Calculated properties

crystal  symmetry  system  method  average volume per atom [A^3/atom]
Sn2CdSeTe2  P3m1  -  PET-OMat-S (machine-learned potential)  30
Cd<sub>3</sub>Zn<sub>2</sub>S<sub>5</sub>  R3m  +2% axial strain in the [11-20] direction  PET-OMat-S (machine-learned potential)  24